Calculated properties

According to rev-vdW-DF2, CCHCHC(C)CCHO adsorbed on the Ru (0001) facet has a shortest C-Ru distance (adsorbate C, surface Ru) of 1.96 Å, a shortest O-Ru distance (adsorbate O, surface Ru) of 2.11 Å, a d_max(C-C) within the adsorbate of 1.48 Å and a d_C–O of the adsorbed species of 1.28 Å.